Formula  Symmetry  Method  Remark  Adsorption energy of O less that of CO by RPBE [eV]
ordered Mg0.25Zn2.75Ni2Ge  Imm2  RPBE  +0.72 eV on another face  1.49
MgPt3In5Te  Fmm2  RPBE  +0.66 eV on another face  0.93